Calculated properties

A beryllium–zinc defect pair (Be_In–Zn_In) in zinc-blende InP in F-43m was studied in DFT-r2SCAN (remark: the host may rearrange around Be_In–Zn_In(0)), where its transition level above valence band (0/-2) equals 0.09 eV.